DFT results

When β-manganese dioxide is calculated with GGA-PBEsol, the energy of formation is -1.78 eV per atom. Experiment gives it a formation enthalpy of -520.9 kJ/mol (pyrolusite, 298 K).
When Sr2RuPbO6 (P4/mmm) is calculated with DFT-LDA, the density of states within about 0.2 eV of the Fermi level is 0.354 states/eV per atom, the spin polarisation near the Fermi level is -66.10 % and the largest spin moment on one atom is 1.200 μB.
We ran PET-OMat-S (machine-learned potential) on Os₂Ir (C2/m) and found that its bulk modulus is 362 GPa.
We ran WC on V2Os (P-3m1) and found that its density of states within about 0.2 eV of the Fermi level is 0.635 states/eV per atom and its mean Fermi velocity is 4.885 10⁵ m/s.
We ran DFT-LDA on Ag2ZnSiS4 (Pc) and found that its theoretical smallest direct gap is 1.610 eV. In the lab, Ag2ZnSiS4 (Pc) shows a band gap of 3.28 eV (monoclinic, direct).
When YWO₄ (Cmmm) (-1.5% biaxial strain in the (010) plane) is calculated with r²SCAN, the longest distance from W to its first shell of neighbours is 2.043 Å and the strain normal to the (010) plane is 0.816 %.
When NbPtTe₄ (P2/m) is calculated with rev-vdW-DF2, the density is 8.221 g/cm³, the mean distance to the nearest neighbour is 2.746 Å, the lattice constant a is 5.942 Å, the lattice constant b is 3.869 Å, the lattice constant c is 7.016 Å and the β of the conventional cell is 90.82 °.
When MgCrRh4Ga2 (P4/mmm) is calculated with r²SCAN, the bulk modulus is 191 GPa.
We ran r²SCAN on NbW₂Mo₃Co₇ (R3m) and found that its volume is 13.0 Å³ per atom.
We ran DFT-LDA on Y4CoCuS2 (Amm2) (+3% biaxial strain in the (001) plane, other dimensions held) and found that its density of states within about 0.2 eV of the Fermi level is 0.657 states/eV per atom.
When alpha-silver antimony sulfide (C2/c) (-1.2% biaxial strain in the (100) plane) is calculated with GGA-PBEsol, the mean electron mass is 0.42 electron masses.
When BeHgZn₂Se₄ (R3m) (+2% uniaxial strain along [0001]) is calculated with GGA-PBEsol (remark: doubtful: the gap is so narrow that the bands may be inverted), the mean electron mass is 0.05 electron masses.